Simulation summary

Compound	Space group	Method	Alloy formation enthalpy from the P4/mmm parent compounds Ni6GeSi and Ni6AlSi [meV atom⁻¹]
Ni12AlGeSi2	I4/mmm	DFT (PBE)	0.815